{"compound": "hydroxylated (101) surface of α-cristobalite SiO2, 4.9 OH nm⁻², all single silanols", "system": "reaction O-H* + B(OEt)3 → O-B(OEt)2* + EtOH (first ligand exchange), 1.63 nm² cell", "method": "HSE06-D3(BJ)//r2SCAN+rVV10", "remark": "r2SCAN+rVV10 missed its lab check on barriers; a higher saddle may lie on the way", "surface reaction barrier from the adsorbed reactant, E_act [eV]": 1.10, "transition-state energy relative to the separated reactants [eV]": 0.00, "reverse barrier height with respect to the products in their adsorbed state [eV]": 0.96, "energetic span of the reaction path, desorption included (largest rise from any state to a later one) [eV]": 1.10}
{"compound": "sinoite (disilicon dinitride oxide)", "system": "substitutional tin on the silicon site, charge -1, spin 1/2, about C1 symmetry, nucleus: N with 2 Si at 1.68 to 1.69 Å and 1 Sn at 2.05 Å, 2.05 Å from the atom with the most spin", "method": "DD-PBE0 on HSE06 geometries", "remark": "this charge is never the stable one", "¹⁴N isotropic hyperfine coupling constant [MHz]": 20.3, "dipolar hyperfine coupling T of ¹⁴N (A∥ = A_iso + 2T) [MHz]": 2.42, "¹⁴N NQCC [MHz]": -2.05, "net unpaired spin inside the atomic Voronoi polyhedron [electrons]": 0.048}
{"compound": "substitutional O at a site 2.5 Å below the Cu(110) surface", "system": "O relaxes off the site", "method": "BEEF-vdW on rescaled rev-vdW-DF2 geometries", "remark": "the same calculation in rev-vdW-DF2 missed its lab check on pure metals", "O_Cu defect formation energy with chemical potentials from gas-phase H2O minus H2 for O and the elemental solid for Cu [eV]": 2.50, "E_seg (vs. equivalent site 3.7 Å deep, negative when this site is preferred) [eV]": -0.04}
{"compound": "gaseous BF3(SMe2)", "system": "name: (dimethyl sulfide)trifluoroboron", "method": "binary-encounter-Bethe (BEB) theory on Hartree-Fock orbitals with an ωB97M-V threshold", "remark": "not checked against measurements", "maximum of the total ionization cross section σ_ion(E) for electron collisions [Å²]": 12.3, "electron energy at the ionization cross section maximum [eV]": 93}
{"compound": "H elimination from adsorbed cyclo[CH2CH2CH2CHCH] to adsorbed cyclo[CH2CH2CHCHCH] plus adsorbed H on the Si-terminated TaSi2(10-12) surface", "method": "harmonic transition-state theory on RPBE//rev-vdW-DF2", "decadic logarithm of the forward rate coefficient in s⁻¹ at 200 °C": 5.9, "decadic logarithm of the forward rate coefficient in s⁻¹ at 300 °C": 7.2, "decadic logarithm of the forward rate coefficient in s⁻¹ at 400 °C": 8.1, "common logarithm of the rate constant of the back reaction in s⁻¹ per site, at 300 °C and unit coverages": 8.1, "log10 of the reaction probability per incident gas molecule at 300 °C": -11.0}
{"compound": "amorphous organosilicate dielectric (SiCOH) with a CH2 bridge fraction of 0.25 (model composition Si32C16O48H32)", "system": "reaction Si-O + NH3 → Si-NH2 + H-O of one molecule with one Si-O bond, at one 1.64 Å bond picked as typical, with the attacked Si bonded to 2 O and 2 C, and the leaving O to 2 Si at an angle of 131° to the bond", "method": "r2SCAN+rVV10", "remark": "the glass is a bond-switching model; other bonds change too", "ΔZPE of reaction (vs. free molecule + bare glass) [eV]": 0.12}
{"compound": "CH2CHCH2-precovered (6.3 nm⁻²), Si-terminated CoSi2(111) with adsorbed SiH3", "system": "1.12 nm² cell", "method": "optB88-vdW//rev-vdW-DF2", "remark": "the same calculation in rev-vdW-DF2 missed its lab check on clean surfaces; the surface itself rearranges; the layer rearranges into a higher form than its reference, and a lower one may exist; the search may have missed a lower arrangement of the layer", "formation energy relative to SiH4(g) and H2(g) [eV]": 0.19, "change in adsorption energy relative to the clean surface (positive = weaker binding) [eV]": 0.99}
{"compound": "a-InGaZnO4 at a low density of 4.75 g/cm³", "system": "O vacancy (charge +1; the missing O was bonded to 3 In; nearest metals In at 2.0 Å, In at 2.2 Å, In at 2.3 Å, Ga at 3.3 Å and Ga at 3.7 Å)", "method": "LAK on r2SCAN geometries", "remark": "not checked against measurements; a learned potential made the glass; this form is never the stable one in HSE06", "rms width of the whole ESR spectrum from In, Ga and H hyperfine coupling [mT]": 270.7, "standard deviation of the complete electron paramagnetic resonance line shape from hyperfine coupling to all indium, gallium and hydrogen nuclei but the single largest contributor [mT]": 46.0, "spin-density participation ratio normalised to a cell of about 170 atoms": 0.052}
{"compound": "Ge (Fd-3m) with Bi on 0.463% of the Ge sites (2.0×10²⁰ cm⁻³)", "system": "periodic array of neutral dopants, at the undoped r2SCAN lattice, no spin-orbit coupling, conduction band edge taken at L", "method": "LAK on r2SCAN geometries", "remark": "the same calculation in HSE06 missed its lab check; the sampled k-points may miss some valleys", "blue shift of the absorption edge of the undoped host at the same electron concentration in jellium [eV]": 0.168, "optical effective mass of the undoped host with the same number of electrons added in a jellium background [m0]": 0.151, "unscreened plasma energy Ep of the undoped host with an equal conduction-electron density on a uniform positive background [eV]": 1.36}
{"compound": "PtIn2", "space_group": "Fm-3m, cubic", "method": "DFT-HSE06", "remark": "not checked against measurements", "total Fermi surface area, summed over both spins [Å⁻²]": 32.5, "mean Fermi velocity vF [×10⁵ m/s]": 13.8, "N(EF) [states/(eV atom)]": 0.332}
{"compound": "the gas-phase reaction Al(CH3)2I → Al(CH3)2 + I", "method": "a collision-limit estimate on ωB97M(2)//PBE0-D3(BJ) with Lindemann falloff", "remark": "not checked against measurements", "log10 of the upper limit to the rate constant in s⁻¹ at 300 °C in 100 Pa of N2": -17.1}
{"compound": "pair of neutral C and Si atoms in vacuum", "system": "lowest electronic state found, relative to the separate atoms", "method": "scalar-relativistic LDA", "remark": "not checked against measurements", "interatomic potential energy U(r) at r = 0.7 Å [eV]": 83.36, "interatomic potential energy U(r) at r = 0.8 Å [eV]": 52.84, "interatomic potential energy U(r) at r = 0.9 Å [eV]": 33.03, "interatomic potential energy U(r) at r = 1 Å [eV]": 19.09, "interatomic potential energy U(r) at r = 1.1 Å [eV]": 9.394, "interatomic potential energy U(r) at r = 1.2 Å [eV]": 3.014}
{"compound": "atomic O adsorbed on Al/Ir-terminated IrAl(110)", "method": "rev-vdW-DF2", "remark": "this method missed its lab check", "formation energy relative to H2O(g) and H2(g) [eV]": -0.37}
{"compound": "the reaction NH3* + F* → NH2* + HF* on Si-terminated tetragonal MoSi2(112)", "method": "harmonic transition-state theory on rev-vdW-DF2", "remark": "this method missed its lab check on barriers; a lower minimum than the products' lies just after the saddle", "common logarithm of the rate constant of the back reaction in s⁻¹ per site, at 300 °C and unit coverages": 12.9}
{"compound": "gaseous MoCl3(NCMe)⁺", "system": "triplet, cation of: (acetonitrile)trichloromolybdenum", "method": "ωB97X-D3(BJ)", "molybdenum–chlorine distance (centre to ligand) [angstrom]": 2.192, "d(Mo–N) [angstrom]": 2.033, "Cl–Mo–Cl angle [degrees]": 116, "Cl-Mo-N bond angle [degrees]": 101}
{"compound": "the reaction OH* → H* + O* on Rh(111)", "method": "r2SCAN+rVV10//rev-vdW-DF2", "remark": "not checked against measurements; the slab's lower magnetic state isn't used", "reaction energy E_rxn, non-interacting separate adsorbates [eV]": -0.29}
{"compound": "the aqueous cleavage of the Y-O bond of YF2(H2O)-OY(OH)2(H2O) (a cluster model of Y2O3) by HF with H3O⁺", "system": "3 further explicit waters, etchant at 1 mol/L, its parts already together, a path on which the metal first binds the new group", "method": "r2SCAN-D4/SMD//B3LYP-D4", "remark": "this method missed its lab check; the metal has fewer neighbors than in many solids, so may react far more easily than its film; the metal may hold too few waters; ωB97M-V's barriers on metals are below measured ones; forms with a further bridge, which can be much lower, were left out", "free energy of activation ΔG_act (25 °C, max. rise from reactants or any prior minimum) [kJ/mol]": 34.4, "log10 of the Eyring rate constant per bond (s⁻¹) at 25 °C and 1 M preassociated etchant": 6.8}
{"compound": "amorphous In-Ga-Zn oxide (In:Ga:Zn = 1:4:1)", "system": "O atom (bonded to 2 Ga and 1 Zn; 3.42 Å from the defect) at an O vacancy (charge 0; the missing O was bonded to 3 Ga; nearest metals Ga at 1.6 Å, Ga at 1.7 Å, Ga at 2.4 Å, Ga at 2.8 Å and Ga at 3.2 Å)", "method": "DFT-r2SCAN", "remark": "such values missed their lab check; a learned potential made the glass", "¹⁷O quadrupolar coupling constant C_Q [MHz]": 5.18, "quadrupolar asymmetry parameter ηQ": 0.70}
{"compound": "4H-carborundum", "space_group": "P63mc, hexagonal", "system": "hydrogen interstitial defect adjacent to antisite carbon on the silicon sublattice, 4H polytype, charge +1, on the Si site with 4 C at 1.88 to 1.89 Å, atom: Si with 4 C at 1.87 to 1.98 Å, 3.1 Å from the defect", "method": "DFT-r2SCAN", "ground-state partial charge on silicon from Bader analysis [e]": 2.70, "Bader charge difference Δq of Si (defective minus pristine crystal) [e]": -0.04}
{"compound": "initially clean rutile TiO2(110) with 0.9 adsorbed HBr molecules per nm²", "system": "1.15 nm² cell", "method": "r2SCAN+rVV10", "remark": "sensitive to the slab's thickness", "average Bader charge, before surface modification, on surface Ti atoms that receive 1 added Br [e]": 2.33, "mean atoms-in-molecules (AIM) Bader charge after the modification for surface Ti having 1 added Br in its coordination shell [e]": 2.29, "⟨d(Ti–O)⟩ of the intact back bonds before modification for surface Ti bonded to 1 of the added Br atoms [angstrom]": 1.911, "avg. Ti-O back bond length, modified surface, intact bonds, surface Ti with 1 added Br [angstrom]": 1.993}
{"compound": "Sc-substituted polar orthorhombic Hf0.5Zr0.5O2 with Sc on 6.25% of cation sites and 1.56% of the O sites vacant to compensate it", "system": "(111) film at 0% biaxial strain, one quasi-random Hf15Zr15Sc2O63 cell", "method": "r2SCAN+rVV10", "ECN(O)": 3.4, "mean interatomic distance from O to its bonded neighbors [angstrom]": 2.135}
{"compound": "pair of neutral Te and La atoms in vacuum", "system": "lowest electronic state found, relative to the separate atoms", "method": "scalar-relativistic r2SCAN", "remark": "not checked against measurements; r2SCAN's free La atom has a configuration that isn't the lowest in CCSD(T)", "interatomic potential energy U(r) at r = 2 Å [eV]": 5.027, "interatomic potential energy U(r) at r = 2.2 Å [eV]": -0.678, "interatomic potential energy U(r) at r = 2.4 Å [eV]": -3.331}
{"compound": "Na interstitial in a-W2C", "system": "relaxed from the largest voids, mean over sites", "method": "DFT-r2SCAN", "remark": "a learned potential made the glass", "net atomic charge of Na at its resting site from Bader analysis [e]": 0.75, "Na Bader volume at the local minimum [Å^3]": 6.0, "Na magmom, relaxed site [Bohr magnetons]": 0.0, "nearest-neighbour distance from Na at its equilibrium position [angstrom]": 2.20}
{"compound": "non-crystalline In–Ga–Zn oxide with [In]:[Ga]:[Zn] = 2:3:1", "system": "O atom (neighbours Ga at 1.83 Å (which has 4 O), Ga at 1.84 Å (3 O), Zn at 1.95 Å (4 O); 2.42 Å from the defect) at an O vacancy (charge +1; the missing O was bonded to 2 In and 1 Ga; nearest metals Ga at 1.8 Å, In at 2.5 Å, In at 2.5 Å, Zn at 2.9 Å and Ga at 3.0 Å)", "method": "HSE06 on r2SCAN geometries", "remark": "a learned potential made the glass; it may ionize in a larger cell; this form is never the stable one in HSE06", "atomic s spin population ρs in the PAW sphere [electrons]": 0.012, "p component of the local spin magnetization in the PAW sphere [electrons]": 0.043}
{"compound": "diamond cubic Si", "space_group": "Fd-3m", "system": "Al on Si's site next to interstitial Fe, charge 0, spin 3/2, about Cs symmetry, nucleus: Al with 4 Si at 2.38 to 2.49 Å and 1 Fe at 2.46 Å, part of the defect, 2.46 Å from the atom with the most spin", "method": "PBEsol on HSE06 geometries", "²⁷Al nuclear quadrupole coupling constant (NQCC) [MHz]": -11.5, "net unpaired spin inside the atomic Voronoi polyhedron [electrons]": 0.081}
{"compound": "bare TiN(100)", "system": "surface Ti atom (bonded to 5 N, and to O of the adsorbate; 0.2 Å above the adsorbate-free surface's top heavy atom) beside intact adsorbed MeCHO, coverage 0.86 per nm²", "method": "r2SCAN+rVV10", "length of the shortest titanium–nitrogen bond [angstrom]": 2.13, "largest bonded Ti–N distance [angstrom]": 2.30, "Ti–O bond length to the adsorbate [angstrom]": 1.83}
{"compound": "shorted BaTiO3-based FeCAP (P4mm phase, (001) orientation) with V(001) electrodes", "system": "17 cation planes thick, ending in TiO2, bcc V strained to fit the film, abrupt single-domain model", "method": "spin-polarized r2SCAN+rVV10 on geometries relaxed without spin", "remark": "the same calculation in HSE06 missed its lab check; the electrode is strained by up to 5.9%; carriers spilled into the film in r2SCAN+rVV10, so barriers and fields reflect a pinned band edge, not the interface", "electron SBH at the interface on the tail side of the polarization vector [eV]": 0.02, "φBn at the interface where P points from the film into the electrode [eV]": -0.20, "hole barrier height for polarization directed away from the interface [eV]": 2.20, "hole barrier height for polarization directed toward the interface [eV]": 2.42}
{"compound": "elementary step SiFI* → SiF* + I* on the Si-terminated (011) surface of PtSi (axes b < a < c)", "method": "r2SCAN+rVV10//rev-vdW-DF2", "remark": "not checked against measurements", "reaction energy E_rxn, non-interacting separate adsorbates [eV]": -0.56}
{"compound": "HfO2", "space_group": "Pca21", "system": "In migration by the interstitial mechanism, path: the lowest for long-range travel along one line, charge +1", "method": "DFT-HSE06", "remark": "not checked against measurements", "activation barrier for hopping [eV]": 1.42}
{"compound": "Ru(0001), with a full layer of H in fcc hollows", "system": "C atom (bonded to 3 H and N; one of 2 alike) of intact adsorbed 1,3-dimethylimidazol-2-ylidene, coverage 0.99 per nm²", "method": "PBEsol ΔSCF on r2SCAN+rVV10 geometries", "remark": "its lab check passed, but had no case like this; at best metastable, as a reacted form is lower; the hole is probably overscreened in this small cell", "Fermi-referenced C 1s XPS binding energy calibrated to a single measured peak [eV]": 286.12}
{"compound": "a 2-atom Rh cluster on Mo(110), with half a layer of O in threefold hollows (2×1)", "system": "lowest form found, including any reaction with the surface", "method": "r2SCAN+rVV10", "remark": "this method missed its lab check; may include a change of the surface itself; it reacts with the surface, and a lower structure may well be missing", "energy gain per atom on clustering of isolated adatoms (positive if clustering is favorable) [eV]": 0.08, "formation energy per atom relative to the bulk metal [eV]": 0.94, "per-atom atomisation energy of the adsorbed cluster into gas-phase atoms, leaving the clean slab [eV]": 4.85}
{"compound": "homogeneous gas-phase protolytic reaction between TaI5 and HCl producing TaClI4 and HI", "method": "transition-state theory with Eckart tunneling on CCSD(T)//ωB97X-D3(BJ)", "remark": "the same calculation in ωB97M-V missed its lab check on rates; its basis overbinds saddles with such heavy atoms, so the barrier is probably too low", "log₁₀[k∞(100 °C)/(cm³ molec⁻¹ s⁻¹)]": -15.8, "log₁₀[k∞(200 °C)/(cm³ molec⁻¹ s⁻¹)]": -15.2, "log₁₀[k∞(300 °C)/(cm³ molec⁻¹ s⁻¹)]": -14.8, "log₁₀[k∞(400 °C)/(cm³ molec⁻¹ s⁻¹)]": -14.5}